Computed values

With PBEsol (partly with r²SCAN force constants) + T-matrix and Boltzmann transport, we obtain for Mn on the Ga site (MnGa) in beta-gallium sesquioxide (C2/m) (octahedrally coordinated Ga site, +1 charge state, spin with 3 unpaired electrons, without carrier scattering, 1e20 cm⁻³ defects) (remark: the same calculation in r2SCAN missed its lab check on dopants that give free carriers; leaves out scattering by the defect's spin or reorientation) a mean rate of pure mass-difference scattering of phonons by defects at 1.5 THz of 0.022 ns⁻¹, a mean rate of pure mass-difference scattering of phonons by defects at 2 THz of 0.084 ns⁻¹, a mean rate of pure mass-difference scattering of phonons by defects at 3 THz of 0.37 ns⁻¹, a mean rate of pure mass-difference scattering of phonons by defects at 4 THz of 3.0 ns⁻¹ and a mean rate of pure mass-difference scattering of phonons by defects at 6 THz of 4.1 ns⁻¹.
With r²SCAN+rVV10//rev-vdW-DF2, we obtain for the reaction Ru(PhEt)(chd)* → Ru(chd)* + PhEt* on Ru(10-15) precovered with 5.9 CO per nm² (1.69 nm² cell, PhEt: ethylbenzene, chd: 1,3-cyclohexadiene) (remark: the same calculation in rev-vdW-DF2 missed its lab check on clean surfaces' barriers) a transition-state energy referenced to the vapour-phase reactant of -5.36 eV.
With r²SCAN ΔSCF on r²SCAN+rVV10 geometries, we obtain for a surface Ta atom (bonded to 5 N, and to N of the adsorbate; 0.6 Å below the adsorbate-free surface's top heavy atom) beside intact adsorbed HNMe2 on clean, distorted cubic TaN(100) surface (adsorbed at an areal density of 0.65/nm²) (remark: its lab check passed, but had no case like this; the thin slab distorts; the surface is metastable, as it has a lower form; the slab is probably too thin, so it may be 0.4 eV off; its calibration, in a metal, may not carry over) a Ta 4f7/2 core-level binding energy relative to EF (calibrated against one experimental peak) of 23.92 eV.
Calculations on a Ga atom (bonded to 4 O; 2.74 Å from the defect) at interstitial H (charge -1; as H on metal; nearest metals In at 1.8 Å, Zn at 2.1 Å, Ga at 2.7 Å, Zn at 3.1 Å and Ga at 3.5 Å) in amorphous phase of In-Ga-Zn-O with 3:2:1 cation stoichiometry with r²SCAN (remark: such values missed their lab check; a learned potential made the glass; usually not the lowest form at this charge) yield a NQCC C_Q for Ga-71 of 19.2 MHz and a η (EFG) of 0.49.
Calculations on the reaction Ir(MeCp)(chd)* → Ir(cyclo[C(CH2)CHCHCHCH])(chd)* + H* on Ir(211) precovered with 7.7 CO per nm² (1.82 nm² cell, chd: 1,3-cyclohexadiene) with r²SCAN+rVV10//rev-vdW-DF2 (remark: the same calculation in rev-vdW-DF2 missed its lab check on clean surfaces' barriers; it binds differently on the clean surface) yield a ΔETS relative to the clean surface (gas-phase reference for both) of 2.21 eV.
With r²SCAN+rVV10, we obtain for a surface W atom (bonded to H and 10 W, and to 2 C and Ru of the adsorbate; 0.3 Å above the adsorbate-free surface's top heavy atom) beside intact adsorbed RuCpEt(CO)2 on clean W(110) surface (adsorbed at an areal density of 0.88/nm²) a W–H bond length of 1.92 angstrom, a length of the shortest tungsten–tungsten bond of 2.68 angstrom, a d_max(W–W) of 3.31 angstrom, a shortest surface–adsorbate W–C distance of 2.39 angstrom, a longest surface–adsorbate W–C bond of 2.47 angstrom and a W(surface)-Ru(adsorbate) bond distance of 2.76 angstrom.
Calculations on Ca on the Y site (CaY) in cubic yttrium sesquioxide (Ia-3) (charge 0, spin 1/2, on the Y site with 6 O at a mean 2.28 Å, about C1 symmetry, nucleus: O with 3 Y at 2.30 to 2.53 Å and 1 Ca at 2.52 Å, with the most spin) with HSE (remark: a lower, rearranged state exists) yield a p-orbital spin population in the atom's PAW sphere of 0.632 electrons.
Calculations on Ca on the Hf site complexed with S on the O site (CaHf–SO) in monoclinic hafnium(IV) oxide (P2_1/c) (charge 0, on the O site with 3 Hf at 2.04 to 2.14 Å, atom: Ca with 6 O at 2.15 to 2.38 Å and 1 S at 2.67 Å, part of the defect) with r²SCAN yield a Ca Bader charge q (ground state) of 1.54 e.
Calculations on a surface Al atom (bonded to 3 N, and to O of the adsorbate; level with the adsorbate-free surface's top heavy atom; Al-N 1.78 to 1.90 Å, Al-adsorbate O 1.87 Å; one of 2 alike) beside reacted dicobalt hexacarbonyl tert-butylacetylene (rearranged) on clean AlN(10-10) surface (adsorbed at an areal density of 0.59/nm²) with HSE06 ΔSCF on r²SCAN+rVV10 geometries (remark: its lab check passed, but had no case like this; other products may be lower) yield a ΔBE(Al 2p3/2) vs. the substrate peak of 0.32 eV.
Calculations on the etch step F2(g) → F (on a further Ge and a further Ge) + F (on the site's own Ge), with the surface's Ge-Ge parted (the first reaction of F2 near the Ge-Ge back bond of (*Ge)GeF3; once the site has reacted with 2 F2) on (100) germanium with a 2×1 dimer reconstruction and every dimer atom singly F-terminated (computational cell spanning 1.28 nm² in the surface plane) with r²SCAN+rVV10 yield a ZPE correction to the reactant adsorption energy of 0.03 eV and a ZPE correction to ΔE_rxn (product relative to separated reactants) of 0.04 eV.
With RPBE ΔSCF on r²SCAN+rVV10 geometries, we obtain for a Si atom (in SiH; bonded to H, and to 4 Ta of the surface) of reacted SiH2I2 (split into SiH (on Ta), H (on Ta) and 2 × I (on Ta)) on clean Ta(110) surface (adsorbed at an areal density of 0.81/nm²) (remark: not checked against measurements; other products may be lower) a work-function-corrected Si 2p3/2 BE shift (adsorbate-free surface Φ added) relative to Si coordinated by 2 H and 2 I in gas-phase SiH2I2 of -4.81 eV.
With r²SCAN+rVV10//rev-vdW-DF2, we obtain for the CFCCHC(CF2)O* → CF2CCHCCF* + O* step on a θ-CuAl2(101) slab with mixed Al/Cu termination (remark: not checked against measurements; the surface itself rearranges) an energy change of the surface reaction, each species adsorbed on its own of -1.20 eV.
Calculations on the gas-phase reaction between GeH4 and SiHCl yielding the insertion product GeH3SiH2Cl with PBE0-D3(BJ)//ωB97X-D3(BJ) yield a heat of reaction ΔH at 298 K of -213.1 kJ mol⁻¹.
With PBEsol ΔSCF on r²SCAN+rVV10 geometries, we obtain for an N atom (bonded to C and W) of intact adsorbed W(NtBu)2(NMe2)2 on clean C54 TiSi2(001) surface (adsorbed at an areal density of 0.64/nm²) (remark: not checked against measurements; the thin slab distorts; the surface is metastable, as it has a lower form; partly dissociated, with a bond stretched by over 18%; a bond of the surface opens) a core-level N 1s binding-energy shift (relative to N bonded to C and W in gaseous W(NtBu)2(NMe2)2, after adding the adsorbate-free surface's work function) of -1.59 eV.
Calculations on the band of the Si-O stretch of O bonded to Hf and Si (mixed with the Hf-O stretch of O bonded to Hf and Si; one mode per cell) at the reacting site before the step Hf-O-H* + AlMe3 → Hf-O-AlMe2* + CH4 (earlier: HfCl4 binds at O-H and loses Cl as HCl, then H2O replaces the grafted group's Cl with OH, releasing HCl (three times)) on α-cristobalite SiO2(101) with 4.9 single silanols per nm² (1.6 nm² cell) with rev-vdW-DF2 yield a mean bond distance of the stretching bonds of 1.621 angstrom.
With RPBE at r²SCAN's lattice, we obtain for Se on the As site complexed with an interstitial H atom (Se_As–H_i) in zinc-blende gallium monoarsenide (F-43m) (charge 0, C3v symmetry, local vibrational mode: the 2nd highest of 2, a bend or wag of H across its bond to Ga, 2-fold degenerate) a harmonic frequency calculated in the 64-atom host supercell with one k-point of 692 cm-1.
With HSE, we obtain for Cl on the O site complexed with Si on the Zr site (ClO–SiZr) in monoclinic zirconium(IV) oxide (most stable geometry for each charge state) (remark: not checked against measurements) a trace of the relaxation volume tensor for q = -1, EF at the VBM of 4.7 Å³, a trace of the relaxation volume tensor for q = -1, EF at the CBM of 5.3 Å³, a dE_f/dε_∥ ((001) biaxial strain, tension positive, charge state -1, EF = E_VBM) of -119 meV/% and a strain sensitivity of the charged-state formation energy at the VBM, q = -1, uniaxial tensile stress along [100], signed per unit tensile strain of -23 meV/%.
With r²SCAN, we obtain for a regular Ge-Ge bond with added H near the interface of nitrided GeO2 on Ge(001) (located in Ge, interface 2 at a distance of 1.1 Å) (remark: one site in one model; the passivant doesn't stay bonded at the defect; this method missed its lab check) a nitrogen-hydrogen bond length, charge state +1 of 1.029 angstrom, a harmonic N–H stretching wavenumber in charge state +1 of 3317 cm-1, an anharmonic N–H stretching frequency, charge state +1 of 3152 cm-1, a harmonic N-D stretch wavenumber at charge state +1 of 2424 cm-1 and an anharmonic N-D LVM wavenumber, q = +1 of 2335 cm-1.
Calculations on an additional Ar atom in a-TiSi (no ZPVE, mean of per-cell values) with PBEsol on rescaled r²SCAN geometries (remark: not checked against measurements; a site's energy may be too low, if the glass itself settled; a most stable site has a host atom moved to another place, and a lower one may have been missed; the chain of hops may not join up in DFT; for H in metallic glasses such barriers are mostly above the measured ones; a learned potential made the glass) yield a diffusion activation energy of 2.65 eV.
Calculations on initially bare GaN(10-10), after replacing 3.0 N per nm² by 3 Br each (0.99 nm² cell) with r²SCAN+rVV10 (remark: a rebuilt layer, which a real surface needn't reach; from a provisional projection) yield a ⟨ICOHP⟩ of intact Ga–N back bonds, before modification, surface Ga sites taking up 1 added Br of -6.14 eV and an avg. ICOHP (Ga–N back bonds, intact), after modification, surface Ga bound to 1 added Br of -6.11 eV.
With RPBE on r²SCAN geometries, we obtain for an interstitial Mg atom (Mg_i) in hexagonal dipalladium silicide (P-62m) (remark: not checked against measurements) a heat of solution of Mg from bulk magnesium of -0.32 eV.
Calculations on Sc on Si's site next to interstitial C in 4H-SiC (P63mc) (4H polytype, charge -2, spin 1/2, on the quasi-cubic site of Si, about Cs symmetry, nucleus: Sc with 5 C at 2.09 to 2.17 Å, part of the defect, 2.09 Å from the atom with the most spin) with r²SCAN on HSE06 geometries (remark: transition-metal guests' couplings missed their lab check) yield a Fermi contact hyperfine coupling of ⁴⁵Sc of -1.06 MHz and a ⁴⁵Sc dipolar hyperfine coupling constant T (A∥ = a_iso + 2T) of 19.6 MHz.
With r²SCAN+rVV10, we obtain for one triplet O2 molecule in amorphous SiOₓ with x = 1.5 (modelled as Si44O66) (at one cell's lowest site, centred 2.83 Å from the nearest atom of the undisturbed glass, closest contact O to O 2.88 Å, at rest) (remark: the glass is a bond-switching model; the search can miss sites where the gas takes an electron or reacts) a harmonic vibrational frequency of the guest's highest mode with the glass atoms frozen of 1630 cm-1, a harmonic wavenumber ν̃ of the 2nd highest guest mode in a rigid glass matrix of 140 cm-1, a 3rd highest harmonic frequency of the guest (host atoms fixed) of 120 cm-1, a 4th highest guest harmonic frequency in the frozen-host approximation of 100 cm-1, a 5th highest guest harmonic frequency in the frozen-host approximation of 90 cm-1 and a 6th highest guest harmonic frequency in the frozen-host approximation of 50 cm-1.
With PBEsol on rescaled r²SCAN geometries, we obtain for S trapped at a vacancy of Rh in RhSi (Pnma) (S next to 4 Si and 1 Rh, including the vacancy's formation, S taken from S2 gas, removed Rh referred to the pure element) (remark: not checked against measurements) a heat of solution without zero-point correction of 2.21 eV and an E_sol incl. r2SCAN ZPE of 2.25 eV.
Calculations on the etch reaction CuCl(s) + CH3SH(g) → Cu(SCH3)(g) + HCl(g) of crystalline CuCl (F-43m) with r²SCAN+rVV10 yield a net reaction energy per atom removed of 2.98 eV.
Calculations on BaZrO3 (Pm-3m) (cubic perovskite structure, in tension along [111], other stresses relaxed) with RPBE (remark: past the first instability in r2SCAN) yield a Cauchy stress at 37.5% tensile strain of 44.1 GPa, a Cauchy stress at 40% tensile strain of 45.2 GPa, a Cauchy stress at 42.5% tensile strain of 46.0 GPa, a Cauchy stress at 45% tensile strain of 46.6 GPa, a Cauchy stress at 47.5% tensile strain of 46.9 GPa and a Cauchy stress at 50% tensile strain of 47.1 GPa.
With r²SCAN+rVV10, we obtain for a substrate-free (01-11) slab of 6 cation planes cut from hexagonal La2O3 (space group P-3m1) (1 × (3 O → 2 N) per face per 55 Å² cell, 2×1 surface cell, indices w.r.t. the 3.9 × 3.9 × 6.1 Å cell) (remark: not checked against measurements) a mean N–cation bond length, N with CN = 6 (cations), inside the film of 2.67 angstrom and a mean Bader atomic charge of N with cation coordination number 6 inside the film of -1.74 e.
Calculations on a surface Cu atom (bonded to O, and to Zn of the adsorbate; 1.2 Å below the adsorbate-free surface's top heavy atom) beside reacted ZnEt2 (split into C2H5Zn (on Cu and O) and C2H5O (with O from the slab, with no bond to the surface)) on bare Cu2O(111) (coverage 0.81 per nm²) with HSE06 ΔSCF on r²SCAN+rVV10 geometries (remark: its lab check passed, but had no case like this; another termination may be more stable; the surface is metastable, as it has a lower form; includes a rearrangement of the slab; other products may be lower; less sure for a transition metal in a compound) yield a ΔBE(Cu 2p3/2) vs. the substrate peak of 0.58 eV.
With HSE, we obtain for Al on the B site complexed with O on the N site (AlB–ON) in hexagonal boron nitride (at the measured lattice, charge 0, spin 1/2, about Cs symmetry, nucleus: B with 3 N at 1.47 to 1.51 Å, with the most spin) (remark: in a test radical the isotropic part was over 25% off the all-electron value) an isotropic hyperfine parameter a for ¹¹B of 24.6 MHz and a ¹¹B anisotropic hyperfine constant b (A∥ = a + 2b) of 17.7 MHz.
With ωB97X-D3(BJ), we obtain for the gas-phase protolysis InF3 + H2O2 → In(OOH)F2 + HF a reaction entropy change ΔS at 298 K and a pressure of 1 bar of -3.8 J/(mol K) and a ZPE contribution to the enthalpy of reaction of -6.3 kJ mol⁻¹.
Calculations on an isolated Ti adatom on Au(111) under 1.5% biaxial compressive strain with transition-state theory on PBEsol with r²SCAN+rVV10's prefactor (remark: not checked against measurements; the adatom is metastable, as it's lower once it enters or rearranges the surface; only a scale, as the barrier is under 3 kT) yield a per-path rate constant for hopping in the lowest-barrier direction at 25 °C of 2.3e+12 s⁻¹, a per-path rate constant for hopping in the lowest-barrier direction at 100 °C of 2.4e+12 s⁻¹, a per-path rate constant for hopping in the lowest-barrier direction at 250 °C of 2.5e+12 s⁻¹ and a per-path rate constant for hopping in the lowest-barrier direction at 400 °C of 2.5e+12 s⁻¹.
Calculations on outward diffusion of Cl at the Al-terminated γ-TiAl(110) surface (indices of the four-atom cell, 1.5 Cl atoms/nm², from its most stable site 2.15 to 5 Å deep to that up to 2.15 Å deep) with rev-vdW-DF2 (remark: not checked against measurements; metastable, as a structure with a displaced host atom lies lower; the saddle leads to a state with a displaced host atom) yield a ZPE-uncorrected overall barrier of 1.54 eV, a zero-point energy correction to the barrier of -0.03 eV and a frequency prefactor evaluated at 300 °C of 1.1e+13 s⁻¹.